Sn3Te2I2 (R-3m) by r2SCAN+rVV10 => mean electron mass 0.30 electron masses
pyrochlore In2Ge2O7 by r²SCAN => mean electron mass 0.23 electron masses
Sr2BiNbO6 (P21/c) by r²SCAN => mean electron mass 0.61 electron masses
Ga2Mg2Se2S3 (P-3m1) by r2SCAN+rVV10 => mean electron mass 0.20 electron masses
ZnLi2S2 (P-4m2) by r2SCAN+rVV10 => mean electron mass 0.37 electron masses
ZnMg2TeO6 (P-1) by r²SCAN => mean electron mass 0.39 electron masses
PtK2H6 (Fm-3m) by r²SCAN => mean electron mass 0.58 electron masses
Sb2SeS2 (R3m) by r2SCAN+rVV10 => mean electron mass 0.30 electron masses
Ca3In2P4 (Pnnm) by r2SCAN+rVV10 => mean electron mass 0.41 electron masses
Lu2Cu2SeS3 (P3m1) by r²SCAN => mean electron mass 0.71 electron masses
AlSiTe3 (P-31m) by r²SCAN => mean electron mass 0.41 electron masses
BiBa2I (R-3m) by r2SCAN+rVV10 => mean electron mass 0.39 electron masses
tetragonal RbCrF3 perovskite (I4/mcm) by r2SCAN+rVV10 => mean electron mass 2.84 electron masses
InTlBr2 (Pmma) by r²SCAN => mean electron mass 0.27 electron masses
CaSnN2 (P63/mmc) by r²SCAN => mean electron mass 0.22 electron masses
AlSiS3 (C2/m) by r2SCAN+rVV10 => mean electron mass 0.70 electron masses